Calculated properties

Within transition-state theory on rev-vdW-DF2//r2SCAN+rVV10, the reaction [C2H3O2]* + MoCl5 → Cl* + [C2H3O2]MoCl4* at a full inhibitor layer of acetic acid (bound by AcOH → C2H3O2* + ½ H2; 7.6 per nm²) on Ru(0001) (clean surface) (10 Pa gas pressure, 1.57 nm² cell) (remark: not checked against measurements; each molecule is taken to wait as the bound ion; the adsorbed precursor is ionized, so this holds only at about one per cell; with estimated vibrations) is found to have a log k (base 10, k in s⁻¹) for the surface reaction from the adsorbed state at 400 °C of -7.3. The Ge–O complex (Ge_Si–O_i) in elemental silicon (Si) (charge 0, C1 but nearly Cs symmetry, local vibrational mode: the 2nd highest of 2, mostly of atoms other than the defect's O) was studied in RPBE at r2SCAN's lattice, where its vibrational wavenumber in the harmonic approximation using a cell with 64 sites and a single k point equals 606 cm-1. Within r2SCAN, a Zn atom (bonded to 4 O; 2.98 Å from the defect) at interstitial H (charge -1; as a hydroxyl; nearest metals Ga at 2.5 Å, Ga at 2.5 Å, Zn at 2.6 Å, Zn at 3.0 Å and In at 3.3 Å) in amorphous InGaZnO4 (a-InGaZnO4) (remark: such values missed their lab check; a learned potential made the glass; it may ionize in a larger cell; metals trap two of the electrons, and in HSE06 such forms are almost never as stable as charge +1; includes a lasting rearrangement of the glass) is found to have a C_Q(⁶⁷Zn) of 16.5 MHz and a η_Q of 0.56. the gas-phase reaction Al(CH3)BrCl → Al(CH3)Cl + Br was studied in a collision-limit estimate on PBE0-D3(BJ) with Lindemann falloff (remark: not checked against measurements), where its log10 of the upper-bound rate coefficient in s⁻¹ (300 °C, 100 Pa N2 buffer gas) equals -21.4. the aqueous cleavage of the Al-O bond of Al(OH)2(H2O)-OSi(OH)3 (a cluster model of a silicate of Al) by NH2OH (by its O) (microsolvated by 3 extra waters, 1 mol/L etchant, metal binds the entering ligand first) was studied in ωB97M-V/SMD//B3LYP-D4 (remark: this method missed its lab check; the change with temperature is unreliable; the metal has fewer neighbors than in many solids, so may react far more easily than its film; the metal may hold too few waters; ωB97M-V's barriers on metals are below measured ones; forms with a further bridge, which can be much lower, were left out), where its ΔG‡ at 80 °C (maximum rise in G from the reactants or any prior minimum) equals 57.7 kJ/mol and its base-10 logarithm of the per-bond Eyring rate in s⁻¹ at 80 °C and an etchant concentration of 1 mol L⁻¹ equals 4.3. the carbon-depositing step CCCC* → CCC* + C* on silicon-terminated Mo3Si(110) was studied in r2SCAN+rVV10//rev-vdW-DF2 (remark: the same calculation in rev-vdW-DF2 missed its lab check), where its forward activation barrier from the adsorbed reactant equals 2.05 eV. the reaction AlH3Cl* → AlH3* + Cl* on Al-terminated Al3Ti(110) was studied in harmonic transition-state theory on r2SCAN+rVV10//rev-vdW-DF2 (remark: the same calculation in rev-vdW-DF2 missed its lab check on barriers), where its log10(k_1/s⁻¹), forward step, T = 200 °C equals 8.2, its log10(k_1/s⁻¹), forward step, T = 300 °C equals 9.0, its log10(k_1/s⁻¹), forward step, T = 400 °C equals 9.6 and its 300 °C reverse rate constant per site at unit coverages, log10(k/s⁻¹) equals 10.7. the reaction IrH(PF3)4(g) + 5 AlH3(N(CH3)3)(g) → IrAl(s) + 4 AlF3(g) + 5 N(CH3)3(g) + 2 H2(g) + 4 PH3(g) was studied in ωB97M-V with measured sublimation enthalpies and rev-vdW-DF2's formation energy of the solid (remark: this method missed its lab check), where its ΔH_rxn(298 K) equals -8.02 eV. Within HSE06-D3(BJ)//r2SCAN+rVV10, the reaction H(g) + CH3* → CH2* + H2(g) (abstraction by a radical) at a surface C atom on otherwise H-passivated C(111) diamond surface (neighbouring C site occupied by H, cell area 0.88 nm²) (remark: r2SCAN+rVV10 missed its lab check on barriers) is found to have an activation barrier relative to the adsorbed state of 0.40 eV, a ΔE‡ measured from the infinitely separated reactants of 0.37 eV, a reverse activation energy from the adsorbed products of 0.56 eV and a maximum uphill energy along the full pathway through desorption, from any state to any later one of 0.40 eV. Within r2SCAN+rVV10, an R-type MoSe2 homobilayer with AbA AbA stacking (-1% equibiaxial strain, bottom-up stacking notation, uppercase anions) (remark: not checked against measurements) is found to have a relative energy with respect to AbA BcB stacking of 68.82 meV per unit cell and a perpendicular distance between facing atomic planes of neighbouring layers of 3.869 Å. Within LAK on r2SCAN geometries, an O atom (bonded to 1 In and 3 Zn; 3.82 Å from the defect) at interstitial H (charge -1; as a hydroxyl; nearest metals Zn at 2.5 Å, Zn at 2.5 Å, Zn at 2.5 Å, Zn at 2.6 Å and Zn at 3.1 Å) in amorphous indium gallium zinc oxide with an atomic ratio of In:Ga:Zn = 1:1:4 (remark: such values missed their lab check; a learned potential made the glass; metals trap two of the electrons, and in HSE06 such forms are almost never as stable as charge +1) is found to have a NQCC C_Q for ¹⁷O of 1.32 MHz. Within r2SCAN+rVV10, an m-Hf0.5Zr0.5O2 (-111) slab in vacuum (P21/c, 5 cation layers) (alternating Hf/Zr planes, under -3% in-plane biaxial strain, no adsorbates) (remark: not checked against measurements) is found to have a separation of cation layers 1 and 2 (layer 1 at the face with the higher vacuum level) of 3.202 Å, a separation of cation layers 2 and 3 (layer 1 at the face with the higher vacuum level) of 3.197 Å, a separation of cation layers 3 and 4 (layer 1 at the face with the higher vacuum level) of 3.198 Å and a separation of cation layers 4 and 5 (layer 1 at the face with the higher vacuum level) of 3.204 Å. Within r2SCAN, phosphorus substituted for aluminum at the coincidence interface of NiAl(110) and oxygen-terminated alpha-quartz SiO2(0001) (interfacial solute density of one atom per 1.74 nm², 15:8 surface cells in coincidence at 30°, SiO2 side strained by 2.9% and 0.8%) (remark: this method missed its lab check; an idealized interface, with no sites tried inside the SiO2; the partner has distorted; the conductor would break within itself first; the fracture surfaces are metastable; the bare oxygen-rich face may have a lower form) is found to have an effect of solute on work of separation, per solute atom, Rice-Wang (positive = cohesion-enhancing, negative = embrittling), NiAl-side fracture surface carrying the solute of -1.04 eV and a change in work of separation per unit area, solute on the NiAl fracture surface of -0.10 J m⁻². the gas-phase reaction Al(N(CH3)2)2Cp → AlCp + CH3N(CH3)N(CH3)CH3 was studied in ωB97M-V//PBE0-D3(BJ) (remark: not checked against measurements), where its molar enthalpy of reaction at 298 K equals 257.4 kJ/mol. an isolated system of one neutral boron atom and one neutral iridium atom (lowest-energy spin-unrestricted solution found) was studied in scalar-relativistic r2SCAN, where its ⟨S^2⟩ at 1.1 Å separation equals 0.00, its ⟨S^2⟩ at 1.2 Å separation equals 0.00, its ⟨S^2⟩ at 1.3 Å separation equals 0.00, its ⟨S^2⟩ at 1.4 Å separation equals 0.00 and its ⟨S^2⟩ at 1.5 Å separation equals 2.02. the gas-phase reaction HfBr4 + NH3 → HfBr3(NH2) + HBr was studied in CCSD(T)//PBE0-D3(BJ) (remark: not checked against measurements; the barrier from the reactants' complex may be much higher), where its one-step activation enthalpy at 298 K relative to the separated reactants equals 76.1 kJ/mol. gaseous ZrF4(NHMe2) (name: (dimethylamine)tetrafluorozirconium) was studied in B2GP-PLYP-D3(BJ)//ωB97X-D3(BJ) (remark: not checked against measurements), where its ionization energy without geometry relaxation equals 11.23 eV and its adiabatic ionization potential (cation consists of loosely bound fragments) equals 8.95 eV. oxygen vacancy in amorphous In–Ga–Zn–O (In:Ga:Zn = 5:1:6) (number of atoms: 162, sample index: 4) was studied in HSE06 (relaxed in HSE06) + transition-state theory with r2SCAN prefactors (remark: a learned potential made the glass; not checked against measurements), where its diffusion activation energy of the defect (charge state +2, 100–400 °C) equals 1.32 eV and its log10 D_0 (cm²/s), q = +2, 100–400 °C equals -1.1. Within optB88-vdW//rev-vdW-DF2, *CH3N → *CH3 + *N on t-WSi2(112) (tetragonal phase, Si-terminated) (remark: the same calculation in rev-vdW-DF2 missed its lab check) is found to have a forward activation barrier from the adsorbed reactant of 1.95 eV. a Ga dangling bond (backed by three N) with added H near the interface of SiO2 on GaN(1-100) (z = 0.6 Å into GaN, with z = 0 at interface 1) was studied in TASK (remark: one site in one model; shallow levels aren't counted; a lower structure may be missing; the passivant doesn't stay bonded at the defect; the defect moves or rebonds away from this site), where its equilibrium trap charge state with the Fermi level at E_v of GaN equals 2 e and its favored charge state under n-type-limit conditions, E_F = E_C of GaN equals 0.00 e. Within ωB97M-V//ωB97X-D3(BJ), the gas-phase dissociative ionization e⁻ + 1,3-C4H6 → C2H3⁺ + C2H3 + 2 e⁻ (parent molecule: 1,3-butadiene) is found to have a thermochemical reaction threshold ΔE(0 K) of 13.38 eV. Within r2SCAN+rVV10, Te(SiMe3)2 adsorbed on bare Cu(111) (adsorbed without dissociation, 0.67/nm²) (remark: this method missed its lab check) is found to have an adsorption energy (negative if bound) of -1.56 eV. dissociative electron attachment to gas-phase IrOCl2 yielding O⁻ and IrCl2 was studied in B2GP-PLYP-D3(BJ)//ωB97X-D3(BJ) (remark: not checked against measurements), where its thermochemical reaction threshold ΔE(0 K) equals 3.21 eV. Pt7Cu (space group Fm-3m) was studied in r2SCAN + Boltzmann transport with electron-phonon scattering (remark: this method missed its lab check), where its phonon contribution to the electrical resistivity at 295 K equals 9.80 μΩ-cm and its electron mean free path at 295 K, ρλ/ρ_ph equals 5.13 nm. A top Zn atom (originally bonded to 5 F) carrying 2 NMe2 (the surface has 2 F fewer) on ZnF2(110) (1.65 nm² cell) was studied in r2SCAN+rVV10 (remark: a state may be metastable), where its QTAIM charge of the Zn atom equals 1.22 e, its sum of the Bader charges of the ligands equals -0.91 e, its outward relaxation of the Zn atom equals 1.83 Å, its bond length from the Zn atom to its nearest bonded surface atom equals 2.06 Å and its no. of Zn-surface bonds left equals 2. the aqueous oxidation of the Si-Si bond of SiH2(OH)-SiH2CH3 (a cluster model of carbon-doped silicon) by peracetic acid (1 M etchant, +3 explicit H2O, multi-step oxidation) was studied in ωB97M-V/C-PCM//B3LYP-D4 (remark: this method missed its lab check), where its ΔG‡ at 25 °C (maximum rise in G from the reactants or any prior minimum) equals 86.1 kJ/mol and its base-10 logarithm of the per-bond Eyring rate in s⁻¹ at 25 °C and an etchant concentration of 1 mol L⁻¹ equals -2.3. the decomposition of TiNI* to TiN* and I* on the N/Ti-terminated (100) surface of TiN was studied in RPBE//rev-vdW-DF2 (remark: no saddle was found on the path), where its maximum energy along the proposed reaction path, relative to the adsorbed reactant equals 1.13 eV. An O atom (neighbours Zn at 2.00 Å (which has 5 O), Zn at 2.05 Å (4 O), In at 2.10 Å (5 O), In at 2.12 Å (5 O); H at 2.23 Å; 2.23 Å from the defect) at interstitial H (charge -1; as H on metal; nearest metals Ga at 1.6 Å, Zn at 1.9 Å, Zn at 2.3 Å, In at 3.0 Å and Zn at 3.2 Å) in amorphous indium gallium zinc oxide with an atomic ratio of In:Ga:Zn = 1:1:2 was studied in LAK ΔSCF on r2SCAN geometries (remark: not checked against measurements; a learned potential made the glass; usually not the lowest form at this charge; includes a lasting rearrangement of the glass; without the cell's charged background, about 0.2 eV higher per unit of positive charge), where its O 1s XPS binding energy shift vs. the mean over O atoms in the defect-free film equals -0.12 eV. Within PBEsol, ZrO2 with the monoclinic P21/c structure and 3.12% cationic substitution by Ce (no applied stress, one SQS realization with cell contents Zr31CeO64) (remark: not checked against measurements) is found to have a computed band gap (counting any defect levels) of 2.21 eV. an isolated pair of neutral Al and Cd atoms (lowest electronic state found, classical scattering by the repulsive part of the potential, by centre-of-mass energy) was studied in scalar-relativistic PBE0 (remark: not checked against measurements), where its transport cross section at 100 eV equals 3.73 Å², its transport cross section at 300 eV equals 2.28 Å², its transport cross section at 1000 eV equals 1.14 Å² and its transport cross section at 3000 eV equals 0.543 Å². An N atom (bonded to 5 Ti at 2.07 to 2.18 Å; 2.7 Å from the defect's centre; in the electrode's outer plane) at Ti on Hf's site (2.6 Å into the amorphous HfO2 from the electrode's outer plane) in a stack of TiN(001)/amorphous HfO2/TiN(001) with an excess of 5.2 O atoms nm⁻² was studied in r2SCAN ΔSCF (remark: atoms' shifts narrowly missed their lab check; one small model of the interface; the stack has a lower, rebuilt form), where its N 1s core-level shift relative to the same atom in the defect-free structure equals -0.06 eV. the HF adsorbate on W(110) was studied in detailed balance with unit sticking on r2SCAN+rVV10//rev-vdW-DF2 (remark: the same calculation in rev-vdW-DF2 missed its lab check on binding energies), where its log10 of the desorption rate constant in s⁻¹ at 200 °C equals 9.9, its log10 of the desorption rate constant in s⁻¹ at 300 °C equals 10.6 and its log10 of the desorption rate constant in s⁻¹ at 400 °C equals 11.0.